Task: estimate the PBEsol result for a neutral V-on-Br antisite (next to 3 V) in a sheet of V2CdBr6 (27-atom cell) (remark: not the ground state; doubtful).
Answer: net spin moment of the cell 12 μB and largest spin moment on one atom 2.599 μB

Task: estimate the PBEsol result for Re substituting for Mo in CaMoO4 (space group C2/c) (1 in 4).
Answer: net spin moment of the cell 1 μB and largest spin moment on one atom 0.378 μB

Task: estimate the PBEsol result for a neutral Be vacancy (site 1 of 4) in Be4CdZn3Te8 (space group P3m1) (48-atom cell) (remark: doubtful).
Answer: net spin moment of the cell 0.360 μB and largest spin moment on one atom 0.035 μB

Q: What does r²SCAN give for an As-on-S substitution in orthorhombic MgCd3S2Se2 (space group Fmm2) (1 out of 8)?
A: The net spin moment of the cell is 1 μB and the largest spin moment on one atom is 0.394 μB.

Q: What does LDA give for an O-on-F substitution in cubic Cs2NaTlF6 (space group Fm-3m) (4.17% O substitution)?
A: The net spin moment of the cell is 1 μB and the largest spin moment on one atom is 1.000 μB.

Q: What does PBEsol give for a Ni-on-Co substitution in tetragonal Co2ZnGe (space group P4/mmm) (1 out of 16)?
A: The net spin moment of the cell is 0.040 μB and the largest spin moment on one atom is 0.114 μB.

Task: estimate the PBEsol result for Sn substituting for Al (site 2 of 2) in Ga4Al4PAs7 (space group R3) (1 in 8) (remark: doubtful).
Answer: net spin moment of the cell 0.436 μB and largest spin moment on one atom 0.041 μB

Task: estimate the r²SCAN result for a Lu-on-Ba substitution (site 3 of 3) in hexagonal Ba4Ta2O9 (space group P6_3/m) (1 out of 8).
Answer: net spin moment of the cell 1 μB and largest spin moment on one atom 0.225 μB

Task: estimate the HSE06 result for an Au-on-Cd substitution (site 5 of 5) in orthorhombic Cd5ZnSe5Te (space group Pmm2) (1 out of 10) (remark: doubtful: a missing or small moment may come from starting with too little spin, or none).
Answer: net spin moment of the cell 0.000 μB and largest spin moment on one atom 0.000 μB

Q: What does r²SCAN+rVV10 give for a neutral As vacancy in NaNiAsO4 (space group P-1) (42-atom cell)?
A: The net spin moment of the cell is 13 μB and the largest spin moment on one atom is 1.719 μB.

Q: What does r²SCAN+rVV10 give for a neutral Mn vacancy (site 1 of 2) in monoclinic Co2Mn3O8 (space group C2/m) (26-atom supercell)?
A: The net spin moment of the cell is 1 μB and the largest spin moment on one atom is 2.847 μB.

Task: estimate the r²SCAN result for Te substituting for N (3-fold site) in Si2CN4 (space group Pc) (1 in 16).
Answer: net spin moment of the cell 0.999 μB and largest spin moment on one atom 0.251 μB

Task: estimate the r²SCAN result for a Sc-on-La substitution in LTO La2NiO4 (12.5% Sc substitution).
Answer: net spin moment of the cell 6 μB and largest spin moment on one atom 1.624 μB

Q: What does r²SCAN give for Sb substituting for Se in BiSeO3Cl (space group P212121) (1 in 4)?
A: The net spin moment of the cell is 1 μB and the largest spin moment on one atom is 0.165 μB.

Q: What does PBEsol give for a Pb-on-Au substitution in tetragonal K5AuO2Te (space group P4/mmm) (1 out of 4)?
A: The net spin moment of the cell is 1 μB and the largest spin moment on one atom is 0.066 μB.

Q: What does PBEsol give for a Cl-on-O substitution (4-fold site) in hexagonal RbScSe2O6 (space group P6_3mc) (1 out of 24)?
A: The net spin moment of the cell is 1 μB and the largest spin moment on one atom is 0.173 μB.

Task: estimate the BEEF-vdW result for a neutral In vacancy in monoclinic ZnInF5 (space group C2/c) (28-atom supercell).
Answer: net spin moment of the cell 2.999 μB and largest spin moment on one atom 0.403 μB

Task: estimate the AM05 result for Cr substituting for V in VP2O7 (space group P21) (1 in 4).
Answer: net spin moment of the cell 5 μB and largest spin moment on one atom 2.599 μB

Task: estimate the r²SCAN+rVV10 result for an In-on-Mn substitution (8-fold site) in rhombohedral La3Mn2Sb3O14 (space group R-3m) (1 out of 4) (remark: doubtful: the moment doesn't fit the electron count, so bands are partly filled on this k-mesh).
Answer: net spin moment of the cell 15.56 μB and largest spin moment on one atom 4.400 μB

Task: estimate the PBEsol result for a H-on-O substitution (site 2 of 4) in orthorhombic Ba4Ti3O10 (space group Fmm2) (1 out of 20) (remark: doubtful).
Answer: net spin moment of the cell 0.269 μB and largest spin moment on one atom 0.049 μB

Task: estimate the vdW-DF-cx result for a Fe-on-Ga substitution in 2H-gallium(III) phosphide (1 out of 18) (remark: doubtful: the moment doesn't fit the electron count, so bands are partly filled on this k-mesh).
Answer: net spin moment of the cell 4.257 μB and largest spin moment on one atom 3.221 μB

Task: estimate the r²SCAN result for an I-on-Se substitution in trigonal CdZn5SeTe5 (space group P3m1) (1 out of 4) (remark: doubtful: the moment doesn't fit the electron count, so bands are partly filled on this k-mesh).
Answer: net spin moment of the cell 0.778 μB and largest spin moment on one atom 0.043 μB

Task: estimate the PBEsol result for monoclinic gadolinium niobate.
Answer: net spin moment of the cell 28 μB and largest spin moment on one atom 6.874 μB

Task: estimate the mBJ result for Fe substituting for Al (6-fold site) in sillimanite (Al2SiO5) (space group Pnma) (1 in 8).
Answer: net spin moment of the cell 3 μB and largest spin moment on one atom 2.773 μB

Task: estimate the r²SCAN result for neutral Ca on the La site in rhombohedral CaLa2CoO6 (space group R-3) (30-atom supercell).
Answer: net spin moment of the cell 4 μB

Q: What does r²SCAN give for a P-on-O substitution (site 4 of 4) in Dion–Jacobson layered perovskite CsBiNb2O7 (1 out of 28)?
A: The net spin moment of the cell is 1 μB and the largest spin moment on one atom is 0.423 μB.

Q: What does r²SCAN give for monoclinic U2SiGeO8 (space group C2)?
A: The net spin moment of the cell is 8.002 μB and the largest spin moment on one atom is 2.037 μB.

Q: What does PBEsol give for neutral interstitial Li in rhombohedral RbLi2YCl6 (space group R-3) (40-atom supercell)?
A: The net spin moment of the cell is 1 μB and the largest spin moment on one atom is 0.123 μB.

Q: What does HLE16 give for Cd substituting for Fe in FeSO4F (space group C2/c) (1 in 4) (remark: not the ground state)?
A: The net spin moment of the cell is 14.08 μB and the largest spin moment on one atom is 4.098 μB.

Task: estimate the PBEsol result for Bi substituting for Te in HgZn3Se3Te (space group P3m1) (1 in 4) (remark: doubtful: the moment doesn't fit the electron count, so bands are partly filled on this k-mesh).
Answer: net spin moment of the cell 0.667 μB and largest spin moment on one atom 0.121 μB

Task: estimate the PBEsol result for a Ti-on-Mg substitution in zinc blende magnesium selenide (1 out of 27).
Answer: net spin moment of the cell 1.935 μB and largest spin moment on one atom 1.436 μB

Task: estimate the PBEsol result for a Fe-on-Sn substitution in tetragonal strontium orthostannate (space group P4_2/ncm) (1 out of 4).
Answer: net spin moment of the cell 4 μB and largest spin moment on one atom 3.029 μB